[r²SCAN] GeSi5 [Imm2], -1.5% uniaxial strain along [010] (remark: without LO-TO splitting): highest phonon wavenumber at q = 0 (without LO–TO splitting) = 517 cm^-1
[r²SCAN] dicobalt silicide [Fm-3m, #225] (remark: without LO-TO splitting): highest phonon wavenumber at q = 0 (without LO–TO splitting) = 432 cm^-1
[GGA-PBEsol] Ga2Cu2Se3Te [C2, #5], [100]–[010] shear strain: +3.6% (remark: without LO-TO splitting): highest phonon wavenumber at q = 0 (without LO–TO splitting) = 240 cm^-1
[r²SCAN] LiCaRuGa3 [R3m], -0.75% biaxial strain in the (0001) plane (remark: without LO-TO splitting): highest phonon wavenumber at q = 0 (without LO–TO splitting) = 343 cm^-1
[r²SCAN] W5Ti2 [R-3m, #166] (remark: without LO-TO splitting): highest phonon wavenumber at q = 0 (without LO–TO splitting) = 279 cm^-1
[r²SCAN] In2GeS [R-3m, #166] (remark: without LO-TO splitting): highest phonon wavenumber at q = 0 (without LO–TO splitting) = 173 cm^-1
[SG4] BiAlCsH [P3m1, #156] (remark: without LO-TO splitting): highest phonon wavenumber at q = 0 (without LO–TO splitting) = 1592 cm^-1
[PET-OMat-S (machine-learned potential)] CsCl-type CoTi, [001]–[110] shear strain: +4.5% (remark: without LO-TO splitting): highest phonon wavenumber at q = 0 (without LO–TO splitting) = 233 cm^-1
[GGA-PBEsol] Ca2SSe [R-3m, #166], +1.5% (0001) biaxial strain (remark: without LO-TO splitting): highest phonon wavenumber at q = 0 (without LO–TO splitting) = 259 cm^-1
[GGA-PBEsol] Sc2AlN3 [Immm], at 10 GPa (remark: without LO-TO splitting): highest phonon wavenumber at q = 0 (without LO–TO splitting) = 656 cm^-1
[GGA-PBEsol] GaB2NAs2 [P3m1, #156], at 6 GPa (remark: without LO-TO splitting): highest phonon wavenumber at q = 0 (without LO–TO splitting) = 937 cm^-1
[PET-OMat-S (machine-learned potential)] InCdIr4Sr4Si2 [I4mm, #107] (remark: without LO-TO splitting): highest phonon wavenumber at q = 0 (without LO–TO splitting) = 368 cm^-1
[GGA-PBEsol] Pb7Pd5 [I4mm, #107], fixed Pd5Sn7 cell (remark: without LO-TO splitting): highest phonon wavenumber at q = 0 (without LO–TO splitting) = 205 cm^-1
[Stillinger-Weber (force field)] Zn6SSeTe4 [P3m1, #156] (remark: without LO-TO splitting): highest phonon wavenumber at q = 0 (without LO–TO splitting) = 404 cm^-1
[HSE] GaIn5P4Sb2 [C222, #21], under uniaxial strain of -0.5% in the [010] direction (remark: without LO-TO splitting): highest phonon wavenumber at q = 0 (without LO–TO splitting) = 333 cm^-1
[PET-MAD-S 1.6+D3(BJ) (machine-learned potential)] LaFBr2 [P6_3/mmc, #194], under uniaxial strain of -1.5% in the [11-20] direction (remark: without LO-TO splitting): highest phonon wavenumber at q = 0 (without LO–TO splitting) = 313 cm^-1
[GGA-PBEsol] herzenbergite (stannous sulfide), under uniaxial strain of -2.25% in the [010] direction (remark: without LO-TO splitting): highest phonon wavenumber at q = 0 (without LO–TO splitting) = 274 cm^-1
[PET-OMat-S (machine-learned potential)] YAgGa2Al [I-4m2] (remark: without LO-TO splitting): highest phonon wavenumber at q = 0 (without LO–TO splitting) = 259 cm^-1
[GGA-PBEsol] Sr2KO6I [R-3, #148] (remark: without LO-TO splitting): highest phonon wavenumber at q = 0 (without LO–TO splitting) = 696 cm^-1
[GGA-PBEsol] BeCdSn2SbAs3 [Cm] (remark: without LO-TO splitting): highest phonon wavenumber at q = 0 (without LO–TO splitting) = 492 cm^-1
[GGA-PBEsol] InZrSc [P6_3/mmc, #194] (remark: without LO-TO splitting): highest phonon wavenumber at q = 0 (without LO–TO splitting) = 230 cm^-1
[BLYP] AlZnIr2 [P4/mmm, #123] (remark: without LO-TO splitting): highest phonon wavenumber at q = 0 (without LO–TO splitting) = 328 cm^-1
[PET-MAD-S 1.6 (machine-learned potential)] HfPdGeSi [Pmn21], on the lattice of TiPdGeSi (remark: without LO-TO splitting): highest phonon wavenumber at q = 0 (without LO–TO splitting) = 386 cm^-1
[r²SCAN] Al2BeTe3Se [P1, #1], under uniaxial strain of -3% in the [100] direction (remark: without LO-TO splitting): highest phonon wavenumber at q = 0 (without LO–TO splitting) = 464 cm^-1